First-principles data

Compound & Space group & Functional & Result \\
\hline
Sr4Ga2SiGeN2 & Pm & r²SCAN & average distance from Ge to its 2 nearest neighbors 2.448 Å; average distance from Si to its 2 nearest neighbors 2.419 Å \\
BaLaSiGe & Cmc21 & r²SCAN & average distance from Ge to its 2 nearest neighbors 2.535 Å \\
monoclinic La$_2$Co$_2$PbGe$_3$Si$_2$ & No. 5 & r²SCAN & average distance from Ge to its 2 nearest neighbors 2.373 Å; average distance from Pb to its 2 nearest neighbors 2.574 Å \\